Calculated properties

compound; symmetry; theory; volume [Å³ per atom]
Si3O5NH; Fmm2; r2SCAN+rVV10; 16.1
Bi2Sb2PoTe2; R-3m; r2SCAN+rVV10; 33.9
SnBi2; R-3m, no. 166; r2SCAN+rVV10; 36.0
Cr2GeO5; P-1; r2SCAN meta-GGA; 10.5